* NbSn₃S₈ [P-3m1]: vdW-DF-C09 heat of formation -0.74 eV atom⁻¹
* CdMgSTe [P3m1]: DFT (LDA) (remark: doubtful: it includes the strain energy of another functional's geometry) heat of formation -0.76 eV atom⁻¹
* MnP-type IrSi: DFT (LDA) (remark: doubtful: it includes the strain energy of another functional's geometry) heat of formation -0.73 eV atom⁻¹; vs lab value: formation enthalpy -134 kJ/mol (298 K)
* In₆PSb₅ [P-3m1]: PET-OMAD-S (machine-learned potential) heat of formation 0.01 eV atom⁻¹
* ordered In₀.₅Ga₀.₅Se [Pm]: PBE+D3(BJ) heat of formation -0.51 eV atom⁻¹
* Ga₃AlP₃As [R3m]: DFT-PBEsol heat of formation -0.41 eV atom⁻¹
* Al₂FeCo₃ [P-3m1]: DFT-PBEsol heat of formation -0.43 eV atom⁻¹
* SnZnSe₂ [R3m], 2D sheet, number of layers: 1: DFT-r2SCAN (remark: doubtful: it includes the strain energy of another functional's geometry) heat of formation -0.49 eV atom⁻¹
* zircon-type HfSiO₄: DFT-PBE heat of formation -3.14 eV atom⁻¹; vs lab value: formation enthalpy -2050.6 kJ/mol (hafnon (zircon structure), 298 K, drop solution calorimetry)
* Ti2NbAl8 [Cm]: PET-OMat-S (machine-learned potential) heat of formation -0.35 eV atom⁻¹
* BP [P63/mmc]: rev-vdW-DF2 heat of formation -0.02 eV atom⁻¹; vs lab value: BP (phase not stated): formation enthalpy -27.6 kcal/mol (298 K, crystalline, fluorine bomb calorimetry)
* Y₂Sc₄AlGaN₈ [Cmmm]: DFT-PBEsol heat of formation -1.54 eV atom⁻¹
* AlScO₃ [P3m1]: DFT (LDA) (remark: doubtful: it includes the strain energy of another functional's geometry) heat of formation -3.48 eV atom⁻¹
* FeMoSi₂ [P2₁]: PET-OMat-S (machine-learned potential) heat of formation -0.34 eV atom⁻¹
* GeTe [Ibam]: DFT (LDA) (remark: doubtful: it includes the strain energy of another functional's geometry) heat of formation 0.09 eV atom⁻¹; vs lab value: GeTe (R3m): formation enthalpy -7.8 kcal/mol (298 K)
* TiSi2O6 [C2]: DFT-r2SCAN (remark: doubtful: it includes the strain energy of another functional's geometry) heat of formation -3.09 eV atom⁻¹
* Ga₂Al₂SiO₈ [C2/m]: DFT-PBEsol heat of formation -2.53 eV atom⁻¹
* Ta₂PdS₆ [C2/m], 2D sheet, number of layers: 1: rev-vdW-DF2 heat of formation -0.98 eV atom⁻¹
* MoAs₂ [C2/m]: DFT-PBE (remark: doubtful: it includes the strain energy of another functional's geometry) heat of formation -0.21 eV atom⁻¹
* r-BN [R3m], sheet, 1 layer: PET-OMat-S (machine-learned potential) (remark: doubtful: it includes the strain energy of another functional's geometry) heat of formation -1.33 eV atom⁻¹
* Y₂Bi₂Se₃Te₃ [Cm], 2D sheet, number of layers: 1: MACE-MPA-0+D3(BJ) (machine-learned potential) heat of formation -0.95 eV atom⁻¹
* WSiC₂ [P6₃mc]: PET-OMat-S (machine-learned potential) heat of formation 0.28 eV atom⁻¹
* MoSeTe [P6₃mc]: DFT (LDA) heat of formation -0.42 eV atom⁻¹
* BaSO₃ [Pnma]: SevenNet-l3i5 (machine-learned potential) heat of formation -2.19 eV atom⁻¹; vs lab value: BaSO3 (P21/m): formation enthalpy -282.5 kcal/mol (298 K)